Simulation summary

In3Mn (space group P42/mnm), (102) surface plane / r2SCAN / work function: 4.01 eV
Mn2ScB2 (space group I4/mmm), (114) surface plane / r2SCAN / work function: 4.01 eV
Pt2Ca2Ge (space group Fdd2), (010) surface plane / r2SCAN / work function: 3.15 eV
beta-WB (space group Cmcm), (130) surface plane / r2SCAN / work function: 4.81 eV